Q: What does rVV10 give for a nanosheet of Th2S2SeH2 (space group R-3m) (2 layers)?
A: The effective mass of electrons is 0.68 m_0.

Q: What does PBEsol give for zinc at the calcium position (Zn_Ca) in calcium orthostannate (space group Pbam) (1 in 8)?
A: The substitution energy E_sub is 4.05 eV.

Q: What does LDA give for a nanosheet of ordered Hf0.5Ti0.5Se1.75Te0.25 (space group Pm) (1 layer) (remark: doubtful)?
A: The work function Φ is 5.45 eV.

Task: estimate the PBEsol result for Mn substituting for Y in β-Y2Si2O7 (space group C2/m) (1 in 6).
Answer: net spin magnetic moment per cell 4 Bohr magnetons and maximum site-projected spin moment 3.409 Bohr magnetons

Task: estimate the r²SCAN-L result for the (10-10) face of tantalum germanide (Ta10Ge7) (space group P-31m) (13.4 Å film).
Answer: work function Φ 4.62 eV

Q: What does LDA give for a (111) thin film of titanium indium nitride (Ti6In2N) (about 10 Å thick (on the ordered crystal's own axes), with Fe for the outermost In) (remark: doubtful)?
A: The work function Φ is 4.50 eV.

Q: What does r²SCAN+rVV10 give for nitrogen at the oxygen position (N_O) in hexagonal GOS (space group P-3m1) (8.33% N)?
A: The net spin magnetic moment per cell is 85 Bohr magnetons and the maximum site-projected spin moment is 6.793 Bohr magnetons.

Task: estimate the r2SCAN result for the (001) face of sanguite (potassium trichlorocuprate(II)) (8.6 Å film) (remark: not the ground state; doubtful).
Answer: electron affinity χ 5.83 eV

Q: What does LDA give for the (110) face of Co3Al intermetallic (space group Fm-3m) (7.9 Å film)?
A: The net magnetization is 0.91 μ_B/atom.

Q: What does MACE-MPA-0 (machine-learned potential) give for palladium silver sulfide (PdAgS4) (space group P2/c) (remark: doubtful: it relaxed to a cell whose proportions differ from the given one's by over 8%; without LO-TO splitting)?
A: The highest Γ-point phonon frequency is 427 cm^-1.

Task: estimate the PBEsol result for the (110) surface of Cu2Ge3O8 (space group C2/m) (9.7 Å film) (remark: not the ground state; doubtful: the run may have ended in a false, metastable or unconverged electronic or spin state).
Answer: work function Φ 6.28 eV

Task: estimate the r²SCAN+D4 result for the (100) surface of GaAl4As5 (space group I-4m2) (4.0 Å film).
Answer: surface energy per unit area 0.77 J m⁻²

Q: What does HISS give for the (11-20) face of HfPdNiAl intermetallic (space group P-3m1) (10.4 Å film)?
A: The theoretical band gap Eg is 0.00 eV.

Q: What does LAK give for ordered In0.25Ga0.25Al0.5N (space group I-4)?
A: The theoretical largest gap near EF is 2.947 eV and the theoretical ε(lowest unoccupied) − ε(highest occupied) is 2.947 eV.

Q: What does N12 give for strontium tellurate (space group C2/c)?
A: The ΔHf is -1.73 eV atom⁻¹.

Q: What does HSE06 give for ordered Sr1.5Ca1.5Ga2P4 (space group C2)?
A: The mixing enthalpy with respect to C2/c Sr3Ga2P4 and C2/c Ca3Ga2P4 is 6.955 meV/atom.

Task: estimate the HSE06 result for a neutral interstitial lithium atom (Li_i) in CsGeO6I (space group P312) (27-atom cell, from the pure elements).
Answer: defect formation enthalpy ΔHf -1.83 eV

Task: estimate the HSE06 result for a neutral selenium antisite on the antimony site (Se_Sb) in Ag3SbSe3 (space group R-3) (28-atom cell, from the pure elements) (remark: doubtful: it includes the strain energy of another functional's geometry).
Answer: defect formation enthalpy ΔHf 2.32 eV

Task: estimate the r²SCAN+SOC result for the (100) face of SrAg3Ga intermetallic (space group I4mm) (7.0 Å film).
Answer: work function Φ 3.76 eV

Task: estimate the PBEsol result for Zn2SiO4 (space group I-42m).
Answer: lowest optical-branch frequency at the BZ center (negative for an imaginary mode) 139.5 cm^-1, ε∞ (isotropic average) 3.258, direction-averaged n(0) 1.805 and birefringence Δn (ne − no) -0.007
As measured, Zn2SiO4 (willemite, R-3) has a refractive index of 1.691 (at 589 nm) and a size of the birefringence of 0.03 (at 589 nm).

Task: estimate the PBEsol result for a (100)-oriented ordered Ga0.4Al0.6Sb surface (space group I-4m2) (8.7 Å film).
Answer: ionization potential 4.75 eV

Q: What does HSE06 give for the (10-10) face of ScPd4Ga2Al intermetallic (space group R-3m) (3.8 Å film)?
A: The density of electronic states g(E) within roughly 0.2 eV on either side of the Fermi level is 0.359 states/eV per atom.

Q: What does vdW-DF3-opt2 give for the (001) face of Hf2TiNi2 intermetallic (space group Immm) (4.2 Å film)?
A: The density of electronic states g(E) within roughly 0.2 eV on either side of the Fermi level is 1.432 states/eV per atom.

Q: What does BEEF-vdW give for the (100) face of calcium aluminum silicide (CaAlSi) (space group I4_1md) (8.4 Å film) (remark: doubtful: it includes the strain energy of another functional's geometry)?
A: The surface energy per unit area is 0.96 J m⁻².

Q: What does PBEsol give for GaB4As3PSb (space group P1)?
A: The hole eff. mass (directional harmonic avg.) is 0.227 m_0 and the mixing enthalpy with respect to I-4 GaB4P4Sb and I-4 GaB4As4Sb is 1.546 meV/atom.

Q: What does MVS give for Na4NiTeO6 (space group P-1)?
A: The maximum site-projected spin moment is 1.663 Bohr magnetons.

Q: What does HISS give for the (010) face of magnesium beryllium selenide (MgBeSe2) (space group Cm) (5.8 Å film)?
A: The theoretical smallest direct gap is 3.737 eV.

Q: What does AM05 give for cadmium at the aluminum position (Cd_Al) in PtAuAl4 intermetallic (space group P4/mmm) (1 in 16)?
A: The density of electronic states g(E) within roughly 0.4 eV on either side of the Fermi level is 0.359 states/eV per atom.

Task: estimate the LDA result for Mg substituting for Cu in Cu2ZnGeTe4 (space group I-42m) (1 in 8) (remark: doubtful: it includes the strain energy of another functional's geometry).
Answer: substitution energy E_sub -0.88 eV

Task: estimate the r2SCAN result for zirconium at the copper position (Zr_Cu) in chalcopyrite copper gallium selenide (space group I-42d) (1 in 8).
Answer: a-axis lattice constant 5.679 angstrom, lattice parameter c 11.27 angstrom, mean dopant–neighbour distance over the 4 closest atoms 2.621 angstrom and ΔV/V (per-atom volumes) 4.096 %

Task: estimate the HSE06 result for a (100) thin film of Mg2Ru2Sn intermetallic (about 10 Å thick (on the ordered crystal's own axes)) (remark: doubtful: the cells may be in different spin or electronic states, so their differences needn't come from the stated change).
Answer: work function Φ 3.81 eV

Task: estimate the r²SCAN+SOC result for NbWMo4 intermetallic (space group Cmm2).
Answer: density of electronic states g(E) within roughly 0.2 eV on either side of the Fermi level 0.472 states/eV per atom